DFT results

compound, system, theory, remark, ionic polarization P_ion (nominal charges) [μC cm⁻²]
Ruddlesden-Popper-type Ca3Ti2O7, "(001) film at -2% biaxial strain, space group Cmc21, the ideal Ruddlesden-Popper cell's axes a ≤ b", GGA-PBEsol, "not checked against measurements; the cell is polar, so this may be a frozen ferroelectric's response", 7.3
rutile TiO2 with 2 Al for Ti and 1 O vacancy in 16 formula units, "lowest arrangement found, stress-free, space group Fmm2, the ideal rutile cell's axes a ≤ b", r²SCAN+rVV10, "not checked against measurements; functionals disagree on whether it's polar; the cell is polar, so this may be a frozen ferroelectric's response; undoped rutile TiO2 comes out much too soft; includes local shifts around the defects", 7.5
perovskite-phase SrTiO3, "fully strained (001)-oriented film on SrVO3, I4cm symmetry, pseudocubic axes a ≤ b", GGA-PBEsol, "not checked against measurements; the cell is polar, so this may be a frozen ferroelectric's response; omits the quantum motion that keeps real SrTiO3 non-polar", 16.8
"SrTiO3 (perovskite, 4 f.u. cell, 1 Y in place of Ti, 1 F in place of O)", "most favorable arrangement found, cell and ions relaxed, space group P1, referred to pseudo-cubic axes a ≤ b ≤ c", GGA-PBEsol, "not checked against measurements; the cell is polar, so this may be a frozen ferroelectric's response; omits the quantum motion that keeps real SrTiO3 non-polar; includes local shifts around the defects", 14.2
rutile-type TiO2, "(110) film at +0.5% biaxial strain, space group Imma, the ideal rutile cell's axes a ≤ b", LDA, not checked against measurements; its symmetry isn't settled; undoped rutile TiO2 comes out much too soft, 0.0
rutile cell of 8 TiO2 formula units with substitution of 1 La for Ti and 1 Cl for O, "lowest-energy configuration found, zero stress, space group Imm2, ideal rutile axes a ≤ b", LDA, "not checked against measurements; the cell is polar, so this may be a frozen ferroelectric's response; undoped rutile TiO2 comes out much too soft; includes local shifts around the defects", 17.7
anatase polymorph of TiO2 with 2 Sc and 1 W incorporated substitutionally at Ti sites for every 8 formula units, "minimum-energy configuration among those tried, stress σ = 0, SG Cm, ideal anatase axes a ≤ b", r²SCAN+rVV10, "not checked against measurements; functionals disagree on whether it's polar; the cell is polar, so this may be a frozen ferroelectric's response; includes local shifts around the defects", 2.8
anatase polymorph of TiO2 with 1 Ga and 1 P incorporated substitutionally at Ti sites for every 16 formula units, "most favorable arrangement found, P1 symmetry, no external stress, a ≤ b in the ideal anatase frame", LDA, "not checked against measurements; the cell is polar, so this may be a frozen ferroelectric's response; includes local shifts around the defects", 10.0
perovskite-phase KTaO3, "(001) thin film at a biaxial misfit strain of +2%, Amm2 symmetry, a ≤ b in pseudocubic notation", GGA-PBEsol, "not checked against measurements; the cell is polar, so this may be a frozen ferroelectric's response; the soft mode is very sensitive to the pseudopotentials", 20.4
perovskite SrTiO3 with 2 Sc substituting for Ti and 1 O vacancy per 8 formula units, "most stable of the arrangements considered, mechanically free, symmetry Pm, pseudocubic a, b, c from shortest to longest", LDA, "not checked against measurements; the cell is polar, so this may be a frozen ferroelectric's response; its symmetry isn't settled; omits the quantum motion that keeps real SrTiO3 non-polar; includes local shifts around the defects", 5.1
perovskite SrTiO3 with 4 Ba for Sr in 8 formula units, "one quasi-random cell, stress-free, space group Cc, pseudocubic axes a ≤ b ≤ c", GGA-PBEsol, "not checked against measurements; the cell is polar, so this may be a frozen ferroelectric's response; omits the quantum motion that keeps real SrTiO3 non-polar; includes local shifts around the defects", 18.9
perovskite-type BaTiO3 co-doped on the Ti sublattice with 1 Y and 1 Ta per 8 formula units, "zero-stress geometry with Cm symmetry, lowest-energy atomic arrangement found, axes chosen so that apc ≤ bpc ≤ cpc", GGA-PBEsol, "not checked against measurements; the cell is polar, so this may be a frozen ferroelectric's response; includes local shifts around the defects", 24.9
perovskite-phase SrTiO3, "(110) film clamped to the lattice of BaSnO3, space group Cc, pseudocubic axes a ≤ b", GGA-PBEsol, "not checked against measurements; the cell is polar, so this may be a frozen ferroelectric's response; omits the quantum motion that keeps real SrTiO3 non-polar", 42.6
perovskite CaTiO3 with 2 Al substituting for Ti and 1 O vacancy per 8 formula units, "most favorable arrangement found, cell and ions relaxed, space group P1, referred to pseudo-cubic axes a ≤ b ≤ c", r²SCAN+rVV10, "not checked against measurements; the cell is polar, so this may be a frozen ferroelectric's response; includes local shifts around the defects", 2.8
perovskite-phase SrTiO3, "(001) film at 0% biaxial strain, space group Cc, pseudocubic axes a ≤ b", r²SCAN+rVV10, "not checked against measurements; functionals disagree on how polar it is; the cell is polar, so this may be a frozen ferroelectric's response; its symmetry isn't settled; omits the quantum motion that keeps real SrTiO3 non-polar", 9.3
Ga-doped rutile TiO2 with 2 Ga replacing Ti and 1 O vacancy per 8 formula units, "lowest-energy configuration sampled, (110) thin film at 0% biaxial epitaxial strain, space group P1, axes referred to ideal rutile with a ≤ b", GGA-PBEsol, "not checked against measurements; functionals disagree on whether it's polar; for one orientation of the dopants; the cell is polar, so this may be a frozen ferroelectric's response; undoped rutile TiO2 comes out much too soft; includes local shifts around the defects", 12.9
rutile TiO2 with 1 Zr for Ti in 16 formula units, "stress-free, space group Fmmm, the ideal rutile cell's axes a ≤ b", r²SCAN+rVV10, not checked against measurements; functionals disagree on whether it's polar; its symmetry isn't settled; undoped rutile TiO2 comes out much too soft; includes local shifts around the defects, 0.0
"SrTiO3 (perovskite, 4 f.u. cell, 1 La in place of Sr, 1 N in place of O)", "most favorable arrangement found, cell and ions relaxed, space group P1, referred to pseudo-cubic axes a ≤ b ≤ c", LDA, "not checked against measurements; the cell is polar, so this may be a frozen ferroelectric's response; omits the quantum motion that keeps real SrTiO3 non-polar; includes local shifts around the defects", 6.6
(110)-stacked superlattice of perovskite-structured SrTiO3 and SrZrO3, "period of 1 + 1 cation layers, stress-free P21 structure, a ≤ b in pseudocubic notation", r²SCAN+rVV10, "not checked against measurements; the cell is polar, so this may be a frozen ferroelectric's response; omits the quantum motion that keeps real SrTiO3 non-polar", 15.7
rutile-type TiO2, "(100) film strained 25% of the way to the lattice of RuO2, space group Pnn2, the ideal rutile cell's axes", GGA-PBEsol, "not checked against measurements; functionals disagree on whether it's polar; the cell is polar, so this may be a frozen ferroelectric's response; undoped rutile TiO2 comes out much too soft", 13.8
(111)-stacked superlattice of perovskite-structured SrTiO3 and CaTiO3, "cation planes per layer: 1 and 3 alternating, stress: 0, space group: P21, axes: pseudocubic, a ≤ b ≤ c", r²SCAN+rVV10, "not checked against measurements; functionals disagree on how polar it is; the cell is polar, so this may be a frozen ferroelectric's response; omits the quantum motion that keeps real SrTiO3 non-polar", 6.1
Al-doped rutile TiO2 with 2 Al replacing Ti and 1 O vacancy per 16 formula units, "most stable configuration found, (110)-oriented film at 50% of the strain needed to lattice-match MoO2, Cm symmetry, axes of the ideal rutile cell (a ≤ b)", r²SCAN+rVV10, "not checked against measurements; the rutile cell can't hold a distortion that may lower it; for one orientation of the dopants; the cell is polar, so this may be a frozen ferroelectric's response; undoped rutile TiO2 comes out much too soft; includes local shifts around the defects", 8.5
perovskite-phase BaTiO3, "fully strained (001)-oriented film on SrRuO3, P4mm symmetry, pseudocubic axes a ≤ b", r²SCAN+rVV10, "not checked against measurements; the cell is polar, so this may be a frozen ferroelectric's response", 27.6
Ca-substituted perovskite SrTiO3 (4 Ca on Sr sites per 8 formula units), "1 SQS, SG Pmm2, stress = 0, pseudocubic a ≤ b ≤ c", r²SCAN+rVV10, "not checked against measurements; the perovskite cell's tilts and polarity may come from its cation order; the cell is polar, so this may be a frozen ferroelectric's response; omits the quantum motion that keeps real SrTiO3 non-polar; includes local shifts around the defects", 28.3